Formula	Space group	System	Theory	Remark	Smallest-magnitude principal component of A(²⁷Al) [MHz]	Principal ²⁷Al hyperfine coupling of second-largest magnitude [MHz]	²⁷Al principal hyperfine constant Aii (largest in magnitude) [MHz]
wurtzite AlN	P63mc	P on Al's site, charge -1, spin 1/2, about Cs symmetry, nucleus: Al with 4 N at 1.88 to 1.90 Å, 5.03 Å from the atom with the most spin, mean of 2 alike	DFT-HSE06	this charge is never the stable one; the isotropic part lacks core polarization	8.97	9.01	11.0
theta-Al2O3	-	aluminum vacancy, charge +2, spin 3/2, on the Al site with 4 O at a mean 1.77 Å, about C1 symmetry, nucleus: Al with 6 O at 1.78 to 2.10 Å, part of the defect, 3.49 Å from the atom with the most spin	DFT-HSE06	a lower, rearranged state exists; the state is in doubt; the ground state is unsure; the isotropic part lacks core polarization	-10.0	-11.3	-11.6